Simulation summary

r2SCAN+rVV10//rev-vdW-DF2 predicts that the reaction Si3H8* + I* → SiH3SiH2SiH2* + HI* on Si-terminated ZrSi2(021) (axes c < a < b) (remark: the same calculation in rev-vdW-DF2 missed its lab check; a pose with a barely broken bond is lower; the barrier may be too low, as DFT didn't follow the whole path) has an activation barrier from reactants adsorbed at infinite separation of 1.59 eV.

PBEsol gives Sc on W's site at the 1/2⟨111⟩ edge dislocation in W in Im-3m (Burgers vector 1/2⟨111⟩, line along ⟨112⟩, glide plane (110), one defect per 7.7 Å of line) a shortest interatomic distance to Sc in the bulk crystal of 2.77 angstrom and a Löwdin atomic charge on Sc (bulk) of 0.16 e.

r2SCAN molecular dynamics predicts that one impact of a neutral 6.8 eV Xe atom on bare Pt(111) (incident at 45° from the normal, on a line that passes 1.31 Å from Pt at the top and 1.61 Å from Pt at the top, slab at 0 K, depths below the host's highest atom, negative above it) (remark: one trajectory, not a mean) has a depth z of the projectile 129.2 fs into the simulation of -1.79 angstrom, a depth z of the projectile 135 fs into the simulation of -1.78 angstrom, a depth z of the projectile 191.3 fs into the simulation of -2.29 angstrom, a depth z of the projectile 243.1 fs into the simulation of -3.03 angstrom, a depth z of the projectile 294.7 fs into the simulation of -3.78 angstrom and a depth z of the projectile 346.7 fs into the simulation of -4.52 angstrom.

rev-vdW-DF2 predicts that CH3CH(CH3)N adsorbed on Si-terminated CoSi2(111) has a net Bader charge of the adsorbate of -1.02 e, a change in work function due to adsorption of one adsorbate per 1.12 nm² of -0.50 eV and a highest unscaled harmonic adsorbate frequency ω_max of 3017 cm⁻¹.

DD-PBE0 gives amorphous In2O3 containing one interstitial O2 molecule (remark: a learned potential made the glass; not checked against measurements, and a related check on crystals missed) a standard deviation of the defect transition level between charge states 0 and -2 across sites neighbouring voids of 0.28 eV, a standard deviation of the defect transition level between charge states 0 and -1 across sites neighbouring voids of 0.48 eV and a standard deviation of the defect transition level between charge states -1 and -2 across sites neighbouring voids of 0.23 eV.

ωB97M-V//ωB97X-D3(BJ) gives the gas-phase ligand exchange SiH3N(CH3)2 + Al(C2H5)3 → SiH3CH2CH3 + Al(N(CH3)2)(C2H5)2 (remark: not checked against measurements) a Δ‡H at 298 K (singlet PES, referenced to separated reactants) of -0.8 kJ/mol.

DD-r2SCAN predicts that N on Si's site in β-Si3N4 in P63/m (net spin 0 μB at charge -1 and 1 μB at charge -2) has an ε(−1/−2) − E_v of 3.37 eV and an E_c − ε(−1/−2) of 3.59 eV.

r2SCAN+rVV10 predicts that 2-atom titanium cluster on the (100) surface of copper (minimum-energy surface-parallel geometry) has a shortest Ti-Ti distance in the cluster of 2.52 angstrom, a shortest interatomic distance to Cu in the surface of 2.55 angstrom, a Bader net charge on the supported cluster (positive = electron-deficient) of 1.58 e, a total Hirshfeld spin moment of the cluster of 3.8 μB and a cluster–substrate binding energy excluding the relaxation of the detached cluster (positive = bound) of 6.09 eV.